Calculated properties

copper zinc tin selenide (Cu2ZnSnSe4) (space group I-42m) was studied in r2SCAN meta-GGA, where its rms displacement of Se along c at 298 K equals 0.099 Å and its rms thermal displacement of Se atoms normal to the c axis at 298 K equals 0.102 Å.
Within r2SCAN meta-GGA, AlZr5Sb3 (space group P63/mcm) is found to have an rms displacement of Zr along c at 298 K of 0.068 Å, an rms thermal displacement of Zr atoms normal to the c axis at 298 K of 0.070 Å, an rms displacement of Al along c at 298 K of 0.077 Å, an rms thermal displacement of Al atoms normal to the c axis at 298 K of 0.073 Å, an rms displacement of Sb along c at 298 K of 0.073 Å and an rms thermal displacement of Sb atoms normal to the c axis at 298 K of 0.068 Å.
Co5B16 (space group Pmma) was studied in r2SCAN meta-GGA, where its Co rms displacement from equilibrium along a, ⟨u_a²⟩^(1/2), at 298 K equals 0.055 Å, its b-axis RMS displacement of Co at 298 K equals 0.058 Å, its rms displacement of Co along c at 298 K equals 0.052 Å, its B rms displacement from equilibrium along a, ⟨u_a²⟩^(1/2), at 298 K equals 0.062 Å, its b-axis RMS displacement of B at 298 K equals 0.061 Å and its rms displacement of B along c at 298 K equals 0.063 Å.
Within r2SCAN meta-GGA, beta1-ZnNi is found to have an rms displacement of Ni along c at 298 K of 0.081 Å, an rms thermal displacement of Ni atoms normal to the c axis at 298 K of 0.077 Å, an rms displacement of Zn along c at 298 K of 0.081 Å and an rms thermal displacement of Zn atoms normal to the c axis at 298 K of 0.074 Å.